Calculated properties

PBEsol run on K₂S₆Sb₂Ti (P-3) finished: formation energy per atom = -0.92 eV per atom
PBE run on Ta2FeC2 (P4/mbm) finished: formation energy per atom = -0.13 eV per atom
LDA run on Mo₄S₃Se₅ (P3m1), P3m1 chemical order, 30% hetero-pairs (remark: doubtful: it includes the strain energy of another functional's geometry) finished: formation energy per atom = -0.86 eV per atom
PET-MAD-S 1.6 (machine-learned potential) run on AgAl₃ (Pm-3m) finished: formation energy per atom = 0.01 eV per atom
LDA run on GePb₆Sn (P-42m) finished: formation energy per atom = 0.28 eV per atom
PBE+D3 run on SSb₃Se₂ (P-3m1) (remark: doubtful: it includes the strain energy of another functional's geometry) finished: formation energy per atom = -0.05 eV per atom
r2SCAN run on In₂O₆SnZn (P-6m2) finished: formation energy per atom = -1.64 eV per atom
r2SCAN+D3(BJ) run on BaCaZr2O6 (P4/mmm) finished: formation energy per atom = -3.54 eV per atom
PBEsol run on CoFeHfNi (P4mm) finished: formation energy per atom = -0.16 eV per atom
optB88-vdW run on 1T-HfSe2 (P-3m1) finished: formation energy per atom = -1.42 eV per atom
r2SCAN run on Sr2TiSnO6 (Pmm2) (remark: doubtful: it includes the strain energy of another functional's geometry) finished: formation energy per atom = -2.99 eV per atom
optB88-vdW run on Ga₄GeTe₇ (P-3m1) (remark: doubtful: it includes the strain energy of another functional's geometry) finished: formation energy per atom = -0.15 eV per atom